Simulation summary

1. InGaZnO4 (amorphous), In atom (bonded to 6 O; 3.76 Å from the defect) at an O vacancy holding one H (charge -1; as H on metal; the missing O was bonded to 1 In, 1 Ga and 2 Zn; nearest metals Ga at 2.0 Å, In at 2.1 Å, Zn at 2.3 Å, Zn at 2.4 Å and In at 3.6 Å): r²SCAN (remark: not checked against measurements; a learned potential made the glass; it may ionize in a larger cell; metals trap two of the electrons, and in HSE06 such forms are almost never as stable as charge +1; without the cell's charged background, about 0.2 eV higher per unit of positive charge; with the core hole its sign may differ) initial-state In 1s binding-energy shift (relative to its element's mean in the defect-free film) -0.54 eV, initial-state In 1s binding-energy shift (relative to the same atom without the defect) -0.28 eV